crystal; symmetry; theory; refractive index at 589 nm (across c); refractive index at 589 nm (along c)
K2BaO2; P-3m1; r2SCAN+rVV10 shifted to the HSE06 gap; 1.86; 1.84